compound; symmetry; system; theory; result
ClHNa₂; R3̄m, rhombohedral; under biaxial strain of -0.8% in the (0001) plane; DFT (PBEsol); lattice strain perpendicular to the (0001) planes 0.465 %
Li2GaAlO4; C2/m; +3% biaxial strain in the (001) plane, other dimensions held; DFT (PBE); "strain energy 13.42 meV per atom; mean in-plane stress σ_∥ (positive = tensile) 7.962 GPa"
Ge3Si5; Cm; -1.5% uniaxial strain along [100]; GFN1-xTB (tight binding); calculated band gap 0.20 eV
AlGa₂N₃; Cmc2₁, orthorhombic; uniaxial [010] strain of +3.6%; DFT (PBEsol); "longest center-to-vertex distance in the N coordination polyhedron 1.973 Å; ⟨ε_⊥⟩ -0.840 %"
Co₅O₁₂Sb; C2/m, monoclinic; -; DFT-LDA; "N(E) within ~0.4 eV of E_F 0.704 states/eV per atom; degree of spin polarisation around E_F -48.29 %; largest on-site spin moment 0.509 Bohr magnetons"
LaY; R3̄m, rhombohedral; -; WC; "N(E) within ~0.2 eV of E_F 1.291 states/eV per atom; mean Fermi speed 3.280 10⁵ m/s"
AlBiO₃; R3m, rhombohedral; -; TPSS; E_f -2.20 eV per atom
ZnHfO3; R3c; -; DFT (PBEsol); "single-crystal elastic constant C13 129.3 GPa; single-crystal elastic constant C33 258.9 GPa; single-crystal elastic constant C44 80.14 GPa; Poisson's ratio (Voigt–Reuss–Hill average) 0.316; polycrystalline P-wave velocity 5.891 km/s; S-wave velocity of the polycrystalline material 3.056 km/s"